First-principles data

clean Ge(100)-p(2×2) buckled-dimer surface after addition of 9.4 F atoms per nm², recoil ejection of F from the surface, outermost F atom with 1 F-Ge bond to the surface, recoil along the outward surface normal, 1.28 nm² cell, 0 K / DFT (r2SCAN) / length of its F-Ge bond to the surface (before the kick) 1.73 Å / Bader charge of the kicked F (before the kick) -0.63 e